Crystal & Space group & Case & experimental value & Functional & Remark & Result \\
\hline
AlTlPAs & P3m1 & - & - & DFT (PBEsol) & - & minimum optical phonon frequency ω$_{min}$ at the Γ point (imaginary modes negative) 29.04 1/cm \\
Bi$_{3}$Co$_{4}$La$_{2}$As & Amm2 & - & - & DFT (PBEsol) & - & minimum optical phonon frequency ω$_{min}$ at the Γ point (imaginary modes negative) 28.19 1/cm \\
CoWZrSi$_{2}$ & I$\bar{4}$m2 & biaxial ε$_{∥}$ = +3%, (110) plane & - & HSE06 hybrid DFT & - & minimum optical phonon frequency ω$_{min}$ at the Γ point (imaginary modes negative) 99.75 1/cm \\
TiVCN & I4$_{1}$md & - & - & SevenNet-l3i5 (machine-learned potential) & - & minimum optical phonon frequency ω$_{min}$ at the Γ point (imaginary modes negative) 110.3 1/cm \\
TiHfNbC3 & Imm2 & - & - & PET-OMAD-S (machine-learned potential) & - & minimum optical phonon frequency ω$_{min}$ at the Γ point (imaginary modes negative) 177.9 1/cm \\
In4AlN5 & Imm2 & - & - & r2SCAN meta-GGA & - & minimum optical phonon frequency ω$_{min}$ at the Γ point (imaginary modes negative) 80.06 1/cm \\
Zn$_{2}$Mg$_{2}$Ba & Cmmm & - & - & DFT (PBEsol) & - & minimum optical phonon frequency ω$_{min}$ at the Γ point (imaginary modes negative) 56.49 1/cm \\
AuY & Cmcm & cell parameters taken from YPd & - & r2SCAN meta-GGA & - & minimum optical phonon frequency ω$_{min}$ at the Γ point (imaginary modes negative) 76.56 1/cm \\
MoNa$_{2}$F$_{5}$ & P4/mmm & - & - & PET-OMat-S (machine-learned potential) & not the ground state & minimum optical phonon frequency ω$_{min}$ at the Γ point (imaginary modes negative) -126.1 1/cm \\
InZn$_{3}$AgO$_{5}$ & P1 & - & - & DFT (PBEsol) & - & minimum optical phonon frequency ω$_{min}$ at the Γ point (imaginary modes negative) 42.21 1/cm \\
V$_{2}$Mg$_{3}$O$_{8}$ & Cmce & biaxial ε$_{∥}$ = -0.5%, (001) plane & - & r2SCAN meta-GGA & - & minimum optical phonon frequency ω$_{min}$ at the Γ point (imaginary modes negative) 143.6 1/cm; average high-frequency dielectric constant 3.566; n$_{avg}$ (long-wavelength limit, mean over directions) 1.888 \\
Y6SnGeC2 & Fm-3m & - & - & GAM & - & minimum optical phonon frequency ω$_{min}$ at the Γ point (imaginary modes negative) 64.22 1/cm \\
GaNaCs$_{2}$F$_{6}$ & Fm$\bar{3}$m & - & - & vdW-DF-cx & - & minimum optical phonon frequency ω$_{min}$ at the Γ point (imaginary modes negative) 79.79 1/cm \\
Al$_{3}$NiMn$_{2}$ & P4/mmm & - & - & MACE-MPA-0 (machine-learned potential) & - & minimum optical phonon frequency ω$_{min}$ at the Γ point (imaginary modes negative) 126.0 1/cm \\
ordered In$_{0.6}$Ga$_{0.4}$As & R3m & - & - & DFT (PBEsol) & - & minimum optical phonon frequency ω$_{min}$ at the Γ point (imaginary modes negative) 32.80 1/cm; mean phonon thermal conductivity κ$_{ph}$ at a temperature of 300 K 13.84 W/m·K; lattice contribution to the thermal conductivity normal to the c axis at 300 K 14.74 W/m·K; direction-averaged lattice contribution to the thermal conductivity at 300 K with every element isotopically pure 13.90 W/m·K \\
In$_{2}$GaAsBi$_{2}$ & Imm2 & - & - & r2SCAN meta-GGA & metallic, and in good metals electrons carry most of the heat; the lattice part leaves out scattering by electrons, so may be too high & minimum optical phonon frequency ω$_{min}$ at the Γ point (imaginary modes negative) 26.70 1/cm; mean phonon thermal conductivity κ$_{ph}$ at a temperature of 300 K 4.461 W/m·K; direction-averaged lattice contribution to the thermal conductivity at 300 K with every element isotopically pure 4.466 W/m·K \\
Rh$_{4}$Cr & I4/m & -0.5% [100] uniaxial strain & - & r2SCAN meta-GGA & - & minimum optical phonon frequency ω$_{min}$ at the Γ point (imaginary modes negative) 163.5 1/cm \\
ordered Sr$_{0.75}$Ca$_{0.25}$Se$_{2}$ & P2 & +2.4% [001] uniaxial strain & - & HSE06 hybrid DFT & - & minimum optical phonon frequency ω$_{min}$ at the Γ point (imaginary modes negative) 52.11 1/cm \\
In$_{4}$GaAsBi$_{4}$ & Imm2 & - & - & r2SCAN meta-GGA & - & minimum optical phonon frequency ω$_{min}$ at the Γ point (imaginary modes negative) 21.85 1/cm \\
CaF$_{2}$ & Fm$\bar{3}$m & - & thermal conductivity 10 W/(m K) (300 K) & DFT (PBEsol) & - & minimum optical phonon frequency ω$_{min}$ at the Γ point (imaginary modes negative) 254.0 1/cm; mean phonon thermal conductivity κ$_{ph}$ at a temperature of 300 K 9.535 W/m·K \\
Zn$_{2}$LaGe$_{2}$ & C2/m & - & - & MACE-MPA-0 (machine-learned potential) & - & minimum optical phonon frequency ω$_{min}$ at the Γ point (imaginary modes negative) 39.98 1/cm \\
CaTi2O4-type Al$_{2}$MgO$_{4}$ & - & +1% [001] uniaxial strain & unstrained Al2MgO4 (Fd-3m): electronic permittivity 2.96 (square of refractive index); unstrained Al2MgO4 (spinel, Fd-3m): refractive index 1.718 (at 589 nm) & DFT (PBEsol) & - & minimum optical phonon frequency ω$_{min}$ at the Γ point (imaginary modes negative) 113.4 1/cm; average high-frequency dielectric constant 3.335; n$_{avg}$ (long-wavelength limit, mean over directions) 1.826 \\
Ga$_{3}$In$_{2}$BSb$_{6}$ & Pmm2 & - & - & r2SCAN meta-GGA & metallic, and in good metals electrons carry most of the heat; the lattice part leaves out scattering by electrons, so may be too high & minimum optical phonon frequency ω$_{min}$ at the Γ point (imaginary modes negative) 32.75 1/cm; mean phonon thermal conductivity κ$_{ph}$ at a temperature of 300 K 8.592 W/m·K; direction-averaged lattice contribution to the thermal conductivity at 300 K with every element isotopically pure 8.707 W/m·K \\
ordered Ga$_{0.75}$Al$_{0.25}$P$_{0.75}$Sb$_{0.25}$ & Cm & - & - & DFT (PBEsol) & - & minimum optical phonon frequency ω$_{min}$ at the Γ point (imaginary modes negative) 52.87 1/cm \\
ordered CdS$_{0.2}$Te$_{0.8}$ & I$\bar{4}$ & - & - & HSE06 hybrid DFT & - & minimum optical phonon frequency ω$_{min}$ at the Γ point (imaginary modes negative) 43.59 1/cm \\
3R-WS$_{2}$ & - & strained +4.5% in shear between [11$\bar{2}$0] and [0001] & - & GFN1-xTB (tight binding) & doubtful: it relaxed to a cell whose proportions differ from the given one's by over 8% & minimum optical phonon frequency ω$_{min}$ at the Γ point (imaginary modes negative) 308.9 1/cm \\
AlIr$_{2}$HfY & I$\bar{4}$m2 & - & - & MACE-MPA-0 (machine-learned potential) & - & minimum optical phonon frequency ω$_{min}$ at the Γ point (imaginary modes negative) 81.06 1/cm \\
Mg$_{5}$Cd$_{2}$Se$_{7}$ & R3m & - & - & DFT (PBEsol) & - & minimum optical phonon frequency ω$_{min}$ at the Γ point (imaginary modes negative) 20.57 1/cm \\
GaIn$_{2}$Sc$_{3}$N$_{6}$ & P$\bar{3}$m1 & - & - & DFT (PBEsol) & - & minimum optical phonon frequency ω$_{min}$ at the Γ point (imaginary modes negative) 69.90 1/cm; average high-frequency dielectric constant 9.111; mean phonon thermal conductivity κ$_{ph}$ at a temperature of 300 K 6.551 W/m·K; lattice contribution to the thermal conductivity normal to the c axis at 300 K 7.539 W/m·K; lattice thermal conductivity in the c direction at 300 K 4.574 W/m·K; direction-averaged lattice contribution to the thermal conductivity at 300 K with every element isotopically pure 6.563 W/m·K \\
Zr$_{2}$LuN$_{3}$ & I4/mmm & - & - & DFT (PBEsol) & - & minimum optical phonon frequency ω$_{min}$ at the Γ point (imaginary modes negative) 146.5 1/cm; ab-plane electron-phonon resistivity at 300 K 13.65 uOhm cm; c-axis electron-phonon resistivity at 300 K 18.25 uOhm cm; λ$_{e}$-ph 0.543; electronic mean free path ℓ at 300 K 7.200 nm \\
HfV3B8 & P6/mmm & - & - & DFT (PBEsol) & - & minimum optical phonon frequency ω$_{min}$ at the Γ point (imaginary modes negative) 135.7 1/cm; ab-plane electron-phonon resistivity at 300 K 8.284 uOhm cm; c-axis electron-phonon resistivity at 300 K 17.31 uOhm cm; λ$_{e}$-ph 0.276; electronic mean free path ℓ at 300 K 11.31 nm \\
SrRuRhAs2 & I-4m2 & - & - & DFT (PBEsol) & - & minimum optical phonon frequency ω$_{min}$ at the Γ point (imaginary modes negative) 97.02 1/cm; ab-plane electron-phonon resistivity at 300 K 42.50 uOhm cm; c-axis electron-phonon resistivity at 300 K 50.38 uOhm cm; λ$_{e}$-ph 0.479; electronic mean free path ℓ at 300 K 4.693 nm \\